crystal & space group & system & functional & remark & result \\
\hline
niobium & Im-3m & suspended (110)-oriented film, 1.17 nm in thickness,, 5 atomic layers, with 6.4 H atoms/nm² adsorbed in an ordered layer on the top face & PBEsol on rescaled r²SCAN geometries & this method missed its lab check on elements' work functions & average work function of the top and bottom surfaces 4.55 eV \\
initially bare NbN(100), after replacing 1.3 N per nm² by 3 Cl each & - & 0.78 nm² cell & r²SCAN+rVV10 & - & surface work function 5.25 eV; change in surface work function compared with the surface before modification 2.08 eV \\
ditungsten nitride & I4_1/amd & freestanding [100]-oriented nanowire, 0.57 nm in diameter,, 9 atoms per repeat, as W6N3 & PBEsol on rescaled r²SCAN geometries & this method missed its lab check on elements' work functions; partly reconstructed from the ideal cut & WF 4.19 eV \\
PtAl2 & Fm-3m & free-standing 3.15 nm thick (100) film, 21 atomic layers, both faces Al-terminated & r2SCAN meta-GGA & this method missed its lab check on elements' work functions & WF 4.00 eV \\
intermetallic Mo3Al & Pm-3n & freestanding [100]-oriented nanowire, 0.97 nm in diameter,, 24 atoms per repeat, as Al6Mo18 & RPBE on rescaled r²SCAN geometries & this method missed its lab check on elements' work functions & WF 4.03 eV \\
one Y atom on free-standing monolayer 1T-TiS2 with one S vacancy in the upper face & - & where it lands from above, in a periodic sheet of 47 atoms & r²SCAN+rVV10 & - & φ on the metal-atom side 4.85 eV \\
F adsorbed on clean Au(100), coverage 0.7 nm⁻² & - & 1.34 nm² cell & r²SCAN+rVV10 & this method missed its lab check on level shifts & surface work function 5.41 eV; change in surface work function compared with the surface before modification 0.29 eV \\
S adsorbed on clean Rh(100), coverage 13.9 nm⁻² & - & 1.15 nm² cell & RPBE//r²SCAN+rVV10 & a rebuilt layer, which a real surface needn't reach; r2SCAN+rVV10 missed its lab check on level shifts; r2SCAN+rVV10's magnetism here may be an artefact & surface work function 4.91 eV; change in surface work function compared with the surface before modification -0.01 eV \\
an adlayer of CN on Al-terminated D023-ZrAl3(110) & - & 1.47 nm² cell & rev-vdW-DF2 & the surface itself rearranges; at best metastable in rev-vdW-DF2; may be far too high, as forms that rebuild the surface were set aside & electron work function at a surface coverage of 10.2 nm⁻² 5.72 eV; Bader net charge per adsorbed species (mean) at 10.2/nm² -1.98 e \\
niobium arsenide & I4_1md & suspended (001)-oriented film, 2.95 nm in thickness,, 20 atomic layers, unlike faces with the top one Nb-terminated, with 8.3 N atoms/nm² adsorbed in an ordered layer on the top face & RPBE on rescaled r²SCAN geometries & this method missed its lab check on elements' work functions & average work function of the top and bottom surfaces 5.69 eV \\
initially bare VN(100), after replacing 6.0 N per nm² by 3 Cl each & - & 0.67 nm² cell & rev-vdW-DF2//r²SCAN+rVV10 & a rebuilt layer, which a real surface needn't reach; its electronic state is in doubt & surface work function 5.64 eV; change in surface work function compared with the surface before modification 1.60 eV \\
intermetallic Cu2Al3 & P-3m1 & freestanding [0001]-oriented nanowire, 1.09 nm in diameter,, 32 atoms per repeat, as Al19Cu13 & r2SCAN meta-GGA & this method missed its lab check on elements' work functions & WF 4.50 eV \\
palladium monosilicide & Pnma & suspended (100)-oriented film, 1.68 nm in thickness,, 24 atomic layers, both faces Si-terminated and cut 0.97 Å above the next Pd layer & RPBE on rescaled r²SCAN geometries & this method missed its lab check on elements' work functions & WF 4.80 eV \\
intermetallic Al3Hf & I4/mmm & freestanding [001]-oriented nanowire, 0.77 nm in diameter,, D022 structure, 24 atoms per repeat, as Al18Hf6 & r2SCAN meta-GGA & this method missed its lab check on elements' work functions; partly reconstructed from the ideal cut; magnetic here, unlike the bulk, perhaps spuriously & WF 3.78 eV \\
F adsorbed on clean Ag(111), coverage 13.9 nm⁻² & - & 0.86 nm² cell & rev-vdW-DF2//r²SCAN+rVV10 & a rebuilt layer, which a real surface needn't reach; r2SCAN+rVV10 missed its lab check on level shifts & surface work function 5.79 eV; change in surface work function compared with the surface before modification 1.05 eV \\
intermetallic Ru2Al3 & I4/mmm & suspended (101)-oriented film, 0.36 nm in thickness,, 6 atomic layers, both faces Al-terminated and cut 0.58 Å above the next Al layer & RPBE on rescaled r²SCAN geometries & this method missed its lab check on elements' work functions; partly reconstructed from the ideal cut & WF 3.66 eV \\